{"compound": "InGa4BP6", "space_group": "P1, #1", "system": "Ga-site Pb (Pb_Ga) (site 1 of 4), site fraction 1/8", "method": "HSE06 hybrid DFT", "remark": "doubtful: it includes the strain energy of another functional's geometry", "substitution energy [eV]": 2.40}